HfSiO$_4$ (space group #141), $\mathrm{N_{O}}$-$\mathrm{N_{O}}$, charge +1, spin 1/2, about C1 symmetry, nucleus: N with 1 N at 1.37 Å, 1 Si at 1.76 Å and 2 Hf at 2.25 to 2.39 Å, part of the defect, 1.37 Å from the atom with the most spin | r2SCAN on HSE06 geometries (remark: a lower, rearranged state exists; in a test radical the isotropic part was over 25% off the all-electron value) | isotropic ¹⁴N hyperfine coupling a 17.7 MHz | axial ¹⁴N hyperfine coupling b (A∥ = a + 2b) 12.2 MHz
h-BN (space group #194), $\mathrm{Mg_{B}}$-$\mathrm{N_{B}}$, at the measured lattice, charge +2, spin 1/2, about C1 symmetry, nucleus: N with 3 B at 1.43 to 1.45 Å, 2.4 Å from the atom with the most spin | r2SCAN on HSE06 geometries (remark: in a test radical the isotropic part was over 25% off the all-electron value) | isotropic ¹⁴N hyperfine coupling a 8.05 MHz | axial ¹⁴N hyperfine coupling b (A∥ = a + 2b) 2.85 MHz
gallium nitride GaN, $\mathrm{Cd_{Ga}}$-$\mathrm{In_{Ga}}$, charge +1, spin 1, about C1 symmetry, nucleus: N with 3 Ga at 1.93 to 1.95 Å and 1 Cd at 2.20 Å, 3.54 Å from the atom with the most spin | hybrid DFT (HSE06) | isotropic ¹⁴N hyperfine coupling a 7.16 MHz | axial ¹⁴N hyperfine coupling b (A∥ = a + 2b) 9.80 MHz | quadrupole coupling eQVzz/h of ¹⁴N 2.70 MHz | field-gradient asymmetry η 0.11 | net spin on the atom (in its Voronoi cell) 0.417 electrons | net s spin on the atom (in its PAW sphere) 0.011 electrons
aluminum nitride AlN, $\mathrm{B_{Al}}$-$\mathrm{Li_{Al}}$, charge -1, spin 1/2, about C1 symmetry, nucleus: N with 1 B at 1.60 Å and 2 Al at 1.95 to 1.96 Å, with the most spin | DD-PBE0 on HSE06 geometries | isotropic ¹⁴N hyperfine coupling a 26.8 MHz | axial ¹⁴N hyperfine coupling b (A∥ = a + 2b) 36.8 MHz | quadrupole coupling eQVzz/h of ¹⁴N 4.81 MHz | net spin on the atom (in its Voronoi cell) 0.779 electrons
sinoite (Si$_2$N$_2$O), $\mathrm{B_{Si}}$-$\mathrm{B_{Si}}$, charge -1, spin 1/2, about C1 symmetry, nucleus: N with 1 B at 1.59 Å and 2 Si at 1.71 to 1.73 Å, 2.64 Å from the atom with the most spin | DD-PBE0 on HSE06 geometries | isotropic ¹⁴N hyperfine coupling a 6.28 MHz | axial ¹⁴N hyperfine coupling b (A∥ = a + 2b) 1.62 MHz | quadrupole coupling eQVzz/h of ¹⁴N -2.60 MHz | net spin on the atom (in its Voronoi cell) 0.029 electrons
Si, $\mathrm{S_{Si}}$-$\mathrm{N_{i}}$, charge 0, spin 1/2, about Cs symmetry, nucleus: N with 3 Si at 1.71 to 1.77 Å, part of the defect, 5.34 Å from the atom with the most spin | DD-PBE0 on HSE06 geometries (remark: the cell is far too small for this state) | isotropic ¹⁴N hyperfine coupling a 0.86 MHz | axial ¹⁴N hyperfine coupling b (A∥ = a + 2b) 0.19 MHz | quadrupole coupling eQVzz/h of ¹⁴N -1.67 MHz | net spin on the atom (in its Voronoi cell) 0.004 electrons
β-Si$_3$N$_4$, point defect $\mathrm{Pb_{Si}}$, charge -1, spin 1/2, about Cs symmetry, nucleus: N with 2 Si at 1.65 to 1.66 Å and 1 Pb at 2.15 Å, 2.15 Å from the atom with the most spin, mean of 2 alike | PBEsol on HSE06 geometries (remark: this charge is never the stable one) | isotropic ¹⁴N hyperfine coupling a 56.0 MHz | axial ¹⁴N hyperfine coupling b (A∥ = a + 2b) 8.48 MHz | quadrupole coupling eQVzz/h of ¹⁴N -1.75 MHz | net spin on the atom (in its Voronoi cell) 0.172 electrons
monoclinic HfO2 (space group P21/c), N on O's site next to Sr on Hf's site, charge +2, spin 1/2, on the O site with 3 Hf at a mean 2.08 Å, about C1 symmetry, nucleus: N with 2 O at 1.34 to 1.38 Å, 3 Hf at 2.44 to 2.91 Å and 1 Sr at 2.99 Å, part of the defect and with the most spin | PBEsol on HSE06 geometries | isotropic ¹⁴N hyperfine coupling a 26.4 MHz | axial ¹⁴N hyperfine coupling b (A∥ = a + 2b) 37.9 MHz | quadrupole coupling eQVzz/h of ¹⁴N 4.96 MHz | net spin on the atom (in its Voronoi cell) 0.613 electrons
gallium arsenide GaAs, $\mathrm{Ga_{As}}$-$\mathrm{N_{As}}$, charge +1, spin 1/2, about C1 symmetry, nucleus: N with 4 Ga at 2.03 to 2.07 Å, part of the defect, 3.99 Å from the atom with the most spin | DD-PBE0 on HSE06 geometries | isotropic ¹⁴N hyperfine coupling a -0.40 MHz | axial ¹⁴N hyperfine coupling b (A∥ = a + 2b) 0.33 MHz | quadrupole coupling eQVzz/h of ¹⁴N -0.23 MHz | net spin on the atom (in its Voronoi cell) 0.003 electrons
theta-Al$_2$O$_3$, $\mathrm{Ga_{Al}}$-$\mathrm{N_{O}}$, charge 0, spin 1/2, on the Al site with 4 O at a mean 1.77 Å and the O site with 3 Al at a mean 1.79 Å, about C1 symmetry, nucleus: N with 2 Al at 1.82 to 1.90 Å and 1 Ga at 1.85 Å, part of the defect and with the most spin | PBEsol on HSE06 geometries | isotropic ¹⁴N hyperfine coupling a 20.4 MHz | axial ¹⁴N hyperfine coupling b (A∥ = a + 2b) 36.8 MHz | quadrupole coupling eQVzz/h of ¹⁴N 4.57 MHz | net spin on the atom (in its Voronoi cell) 0.782 electrons
alpha-quartz GeO$_2$, $\mathrm{N_{O}}$-$\mathrm{N_{O}}$, charge +1, spin 1/2, about C1 symmetry, nucleus: N with 1 N at 1.35 Å and 2 Ge at 1.95 to 1.96 Å, part of the defect and with the most spin | DD-PBE0 on HSE06 geometries | isotropic ¹⁴N hyperfine coupling a 33.2 MHz | axial ¹⁴N hyperfine coupling b (A∥ = a + 2b) 26.6 MHz | quadrupole coupling eQVzz/h of ¹⁴N 3.35 MHz | net spin on the atom (in its Voronoi cell) 0.494 electrons
indium gallium zinc oxide InGaZnO$_4$ (space group #10), $\mathrm{N_{O}}$-$\mathrm{N_{O}}$, Ga and Zn ordered in rows, charge -1, spin 1/2, on the O site with 2 Ga and 2 Zn at a mean 2.03 Å and the O site with 2 Ga and 2 Zn at a mean 2.03 Å, about C1 symmetry, nucleus: N with 2 Ga at 1.91 to 1.94 Å and 1 Zn at 1.98 Å, part of the defect and with the most spin | PBEsol on HSE06 geometries | isotropic ¹⁴N hyperfine coupling a 22.3 MHz | axial ¹⁴N hyperfine coupling b (A∥ = a + 2b) 32.1 MHz | quadrupole coupling eQVzz/h of ¹⁴N 3.37 MHz | net spin on the atom (in its Voronoi cell) 0.694 electrons
4H-SiC, $\mathrm{Ti_{Si}}$-$\mathrm{N_{i}}$, 4H polytype, charge 0, spin 1/2, on the quasi-cubic site of Si, about Cs symmetry, nucleus: N with 1 C at 1.34 Å, 1 Si at 1.67 Å and 1 Ti at 1.92 Å, part of the defect and with the most spin | hybrid DFT (HSE06) | isotropic ¹⁴N hyperfine coupling a 21.1 MHz | axial ¹⁴N hyperfine coupling b (A∥ = a + 2b) 27.2 MHz | net spin on the atom (in its Voronoi cell) 0.499 electrons | net s spin on the atom (in its PAW sphere) 0.014 electrons | net p spin on the atom (in its PAW sphere) 0.354 electrons
ZrSiO$_4$ (space group #141), $\mathrm{N_{O}}$-$\mathrm{Y_{Zr}}$, charge 0, spin 1, about Cs symmetry, nucleus: N with 1 Si at 1.78 Å, 1 Zr at 2.26 Å and 1 Y at 2.69 Å, part of the defect and with the most spin | PBEsol on HSE06 geometries | isotropic ¹⁴N hyperfine coupling a 16.1 MHz | axial ¹⁴N hyperfine coupling b (A∥ = a + 2b) -18.3 MHz | quadrupole coupling eQVzz/h of ¹⁴N -4.61 MHz | net spin on the atom (in its Voronoi cell) 1.517 electrons
wurtzite ZnO (space group P63mc), Li on Zn's site next to N on O's site, charge -1, spin 1/2, about C3v symmetry, nucleus: N with 3 Zn at 1.92 to 1.93 Å and 1 Li at 2.32 Å, part of the defect and with the most spin | PBEsol on HSE06 geometries | isotropic ¹⁴N hyperfine coupling a 21.3 MHz | axial ¹⁴N hyperfine coupling b (A∥ = a + 2b) 33.4 MHz | quadrupole coupling eQVzz/h of ¹⁴N 4.55 MHz | net spin on the atom (in its Voronoi cell) 0.746 electrons
hexagonal La$_2$O$_3$ (space group #164), $\mathrm{N_{O}}$-$\mathrm{N_{O}}$, charge +2, spin 1, on the O site with 6 La at a mean 2.73 Å and the O site with 4 La at a mean 2.39 Å, about Cs symmetry, nucleus: N with 1 N at 1.26 Å and 6 La at 2.69 to 3.08 Å, part of the defect and with the most spin | r2SCAN on HSE06 geometries (remark: in a test radical the isotropic part was over 25% off the all-electron value) | isotropic ¹⁴N hyperfine coupling a 17.5 MHz | axial ¹⁴N hyperfine coupling b (A∥ = a + 2b) -10.5 MHz